Computed values

| Compound | Space group | Theory | Remark | Mixing energy relative to SrTiO₃ and SrSnO₃ in the Pm3̄m structure [meV per atom] |
|---|---|---|---|---|
| Sr2TiSnO6 | Fm-3m | mBEEF | doubtful: the cell and its end members may not have kept one structure | -1.552 |